Simulation summary

Task: estimate the PBEsol result for the Si self-interstitial (Si_i) in NbSi2 [P6222, No. 180] (remark: the same calculation in r2SCAN missed its lab check on diffusion in compounds).
Answer: in-plane migration energy E_m (⊥ c) 0.46 eV, sum of defect formation energy and basal-plane migration barrier, stoichiometric crystal at 300 °C 3.87 eV, c-axis migration barrier 0.46 eV and activation energy for diffusion along c (formation + migration), stoichiometric crystal at 300 °C 3.87 eV

Task: estimate the optB86b-vdW on r²SCAN geometries result for Al migration by the interstitial mechanism in Mo2N [I41/amd] (remark: not checked against measurements; the host's order may not be its lowest; the perfect host can distort, which makes this less sure; a lower, rearranged form of the interstitial may be missing; a lower, disordered structure isn't counted).
Answer: 3D migration barrier 0.67 eV, solution energy at the highest saddle point, relative to bulk Al 5.45 eV, relative energy of the true interstitial configuration, referenced to the most stable configuration with the atom on a host site 0.00 eV and interstitial migration energy E_m along a path that never takes a substitutional site 0.67 eV

Task: estimate the r2SCAN result for diffusion of the Sc vacancy along the Σ3 (112)[1-10] symmetric tilt grain boundary in L12 Al3Sc (remark: not checked against measurements).
Answer: migration barrier along [1-10] 1.41 eV, migration barrier along [11-1] 2.72 eV, lowest activation energy for migration along the boundary minus that in the bulk -2.46 eV and migration barrier in the easiest direction minus the bulk's, plus the segregation energy -2.85 eV

Task: estimate the r2SCAN result for O migration by the interstitial mechanism in zinc-blende GaP [F-43m] (path: the lowest for long-range travel, charge 0) (remark: not checked against measurements).
Answer: E_mig 2.31 eV, migration volume (positive if pressure raises the barrier) -0.7 Å^3, strain derivative of the migration barrier for biaxial strain in the (001) plane (tensile positive), minimum over orientations -15 meV/%, biaxial strain sensitivity of the activation energy for migration, (001) plane, tension positive, signed maximum over orientations 44 meV/%, lowest (signed) strain coefficient of the migration energy among orientations, under uniaxial tension along [110] -8 meV/% and max. dE_m/dε over orientations (uniaxial stress ∥ [110], tensile ε > 0) 42 meV/%

Task: estimate the HSE06 result for diffusion of O-site C via O vacancies in monoclinic HfO2 (path: the lowest for long-range travel along one line, charge 0) (remark: not checked against measurements).
Answer: E_mig 2.74 eV, migration volume (positive if pressure raises the barrier) 10.2 Å^3, ∂E_m/∂ε_biax in the (001) plane, tensile strain positive 75 meV/% and dE_m/dε (uniaxial stress ∥ [100], tensile ε > 0) -210 meV/%

Q: What does HSE06 give for diffusion of Ga-site Be via Ga vacancies in GaN (path: the lowest for long-range travel within one plane, charge -4) (remark: the pair may not be bound; not checked against measurements)?
A: The E_mig is 1.95 eV.

Task: estimate the PBEsol on r²SCAN geometries result for Si_i diffusion in Ti [P63/mmc, No. 194] (remark: not checked against measurements; activation energies built on it missed their lab check).
Answer: 3D migration barrier 0.20 eV

Task: estimate the r2SCAN result for Ti diffusion by exchange with a vacancy in Nb [Im-3m, No. 229] (substituting for Nb, as a complex with a vacant Nb site) (remark: not checked against measurements).
Answer: 3D migration barrier 0.57 eV, highest transition-state energy among the impurity hops, referenced to the ground-state impurity–vacancy complex 0.53 eV and binding energy of the solute–vacancy pair (positive values mean binding) 0.13 eV

Q: What does HSE06 give for Co_i diffusion in Si (path: the lowest for long-range travel, charge +1)?
A: The E_mig is 0.70 eV.

Task: estimate the r2SCAN result for a Ta monovacancy (VTa) in Al3Ta [I4/mmm, No. 139] (tetragonal D0_22-ordered, space group I4/mmm (No. 139)) (remark: this method missed its lab check on diffusion in compounds; a lower path may exist).
Answer: in-plane migration energy E_m (⊥ c) 4.50 eV and sum of defect formation energy and basal-plane migration barrier, stoichiometric crystal at 300 °C 5.91 eV

Q: What does HSE06 give for diffusion of O-site F via O vacancies in rutile SnO2 (path: the lowest for long-range travel, charge +3) (remark: the pair may not be bound; not checked against measurements)?
A: The E_mig is 1.54 eV.

Q: What does RPBE on r²SCAN geometries give for Cu migration by the interstitial mechanism in W2N [I41/amd] (remark: not checked against measurements; the host's order may not be its lowest)?
A: The barrier to migration parallel to the (001) plane is 2.39 eV, the 3D migration barrier is 2.50 eV, the solution energy at the highest saddle point, relative to bulk Cu is 6.21 eV, the relative energy of the true interstitial configuration, referenced to the most stable configuration with the atom on a host site is 0.25 eV and the interstitial migration energy E_m along a path that never takes a substitutional site is 2.25 eV.

Task: estimate the r2SCAN result for diffusion of the interstitial C in bulk C11b WSi2 (remark: not checked against measurements).
Answer: E_mig 0.88 eV

Q: What does PBEsol give for diffusion of Ni-site Co via Ni vacancies in MnP-type NiSi (path: the lowest for long-range travel along one line) (remark: not checked against measurements)?
A: The E_mig is 2.57 eV.

Q: What does r2SCAN give for Ni_i diffusion in beta-Ga2O3 [C2/m, No. 12] (path: the lowest for long-range travel along one line, charge +2) (remark: not checked against measurements)?
A: The E_mig is 0.53 eV.

Task: estimate the r2SCAN result for the La vacancy in the terminating La layer of C15-structured Al2La(331) (most stable termination, unreconstructed) (remark: this method missed its lab check on pure metals' adatoms; this ideal face wouldn't be stable in equilibrium).
Answer: migration barrier along [-110] 1.91 eV and diffusion activation energy parallel to [-110], including the defect formation energy, for the stoichiometric crystal at 300 °C 2.91 eV

Task: estimate the r2SCAN result for Ag_i diffusion in TaSi2 [P6222, No. 180] (remark: not checked against measurements).
Answer: 3D migration barrier 0.83 eV and solution energy at the highest saddle point, relative to bulk Ag 6.47 eV

Task: estimate the r2SCAN result for Br_i diffusion in zinc-blende SiGe (an ordered alloy, path: the lowest for long-range travel, charge +1) (remark: an unconfirmed saddle; not checked against measurements).
Answer: E_mig 1.62 eV

Task: estimate the RPBE result for Al-Mo divacancy in Al8Mo3 [C2/m] (cell with β = 101°) (remark: the same calculation in r2SCAN missed its lab check on diffusion in compounds; a lower path may exist; uses lower magnetic states in which it wasn't relaxed).
Answer: migration energy along the b axis 2.93 eV, Q_b (formation plus migration), stoichiometric composition at 300 °C 5.74 eV, migration energy along b, referenced to the lowest-energy metastable state on the migration path 2.52 eV, c-axis migration barrier 3.46 eV, activation energy for diffusion along c (formation + migration), stoichiometric crystal at 300 °C 6.26 eV and diffusion barrier along [001] with the lowest metastable state along the pathway as the energy zero 3.09 eV

Task: estimate the RPBE result for a single silicon adatom on the silicon/zirconium-terminated (001) face of CrB-structured ZrSi (non-reconstructed surface) (remark: the same calculation in r2SCAN missed its lab check on pure metals' adatoms; this ideal face wouldn't be stable in equilibrium).
Answer: migration barrier along [100] 1.09 eV and E_m (⊥ [100]) 1.93 eV

Task: estimate the RPBE result for diffusion of the pair of substitutional Fe and a vacancy on Ti sites along the Σ5 (310)[001] symmetric tilt grain boundary in rock-salt TiN (remark: not checked against measurements).
Answer: migration barrier along [001] 2.77 eV, migration barrier along [1-30] 2.74 eV, lowest activation energy for migration along the boundary minus that in the bulk -0.03 eV and migration barrier in the easiest direction minus the bulk's, plus the segregation energy -1.15 eV

Task: estimate the PBEsol result for a single silicon adatom on the silicon/titanium-terminated (10-10) face of Mn5Si3-structured Ti5Si3 (most stable termination, unreconstructed) (remark: the same calculation in r2SCAN missed its lab check on pure metals' adatoms; a lower form of the defect may exist).
Answer: migration barrier along [001] 0.22 eV and diffusion activation energy parallel to [001], including the defect formation energy, for the stoichiometric crystal at 300 °C 2.24 eV

Task: estimate the RPBE result for an Al monovacancy (VAl) in CuAl [C2/m, No. 12] (lattice parameter β = 125 deg) (remark: the same calculation in r2SCAN missed its lab check on diffusion in compounds; its lowest form is Cu vacancy plus Cu on Al's site).
Answer: migration barrier along the a axis 0.95 eV, Q_a (E_f + E_m), stoichiometric crystal at 300 °C 1.63 eV, activation energy for a-axis migration, measured from the lowest-lying metastable configuration on the path 0.82 eV, migration energy along the b axis 0.78 eV, Q_b (formation plus migration), stoichiometric composition at 300 °C 1.46 eV and migration energy along b, referenced to the lowest-energy metastable state on the migration path 0.65 eV

Task: estimate the HSE06 result for Na_i diffusion in rhombohedral LaAlO3 (path: the lowest for long-range travel, charge +1) (remark: not checked against measurements).
Answer: E_mig 1.19 eV

Task: estimate the PBEsol result for Zr_i diffusion in anatase TiO2 (path: the lowest for long-range travel, charge +4) (remark: not checked against measurements).
Answer: E_mig 1.91 eV, migration volume (positive if pressure raises the barrier) -2.8 Å^3, ∂E_m/∂ε_biax in the (001) plane, tensile strain positive 35 meV/%, lowest (signed) strain coefficient of the migration energy among orientations, under uniaxial tension along [100] -101 meV/% and max. dE_m/dε over orientations (uniaxial stress ∥ [100], tensile ε > 0) 131 meV/%

Q: What does r2SCAN give for S_i diffusion in Ge (path: the lowest for long-range travel, charge 0)?
A: The E_mig is 1.32 eV.

Q: What does PBEsol on r²SCAN geometries give for Ru_i diffusion in W2C [P-31m, No. 162] (remark: not checked against measurements)?
A: The barrier to migration parallel to the (001) plane is 0.79 eV, the 3D migration barrier is 1.98 eV and the solution energy at the highest saddle point, relative to bulk Ru is 5.83 eV.

Q: What does RPBE give for the Si vacancy on Rh/Si-terminated B20 RhSi(100) (ideal cut, lowest-energy termination) (remark: the same calculation in r2SCAN missed its lab check on pure metals' adatoms)?
A: The diffusion barrier along the faster of two orthogonal surface directions is 1.20 eV, the activation energy of diffusion, formation plus migration (along the faster of two perpendicular surface axes, stoichiometric crystal at 300 °C) is 1.77 eV, the migration energy along the slower of two perpendicular surface directions is 1.49 eV and the activation energy of diffusion, formation plus migration (along the slower of two perpendicular surface axes, stoichiometric crystal at 300 °C) is 2.06 eV.

Task: estimate the RPBE result for a Mo monovacancy (VMo) in Mo5Si3 [I4/mcm, No. 140] (remark: the same calculation in r2SCAN missed its lab check on diffusion in compounds; a lower path may exist).
Answer: in-plane migration energy E_m (⊥ c) 4.28 eV and sum of defect formation energy and basal-plane migration barrier, stoichiometric crystal at 300 °C 5.28 eV

Task: estimate the optB86b-vdW on r²SCAN geometries result for Ru migration by the interstitial mechanism in CoSi2 [Fm-3m] (remark: not checked against measurements).
Answer: 3D migration barrier 2.56 eV and solution energy at the highest saddle point, relative to bulk Ru 2.24 eV

Task: estimate the r2SCAN result for Na_i diffusion in theta-Al2O3 (path: the lowest for long-range travel along one line, charge +1) (remark: not checked against measurements).
Answer: E_mig 0.37 eV

Task: estimate the PBEsol result for diffusion of the Al self-interstitial in bulk CsCl-type IrAl (remark: not checked against measurements).
Answer: E_mig 0.51 eV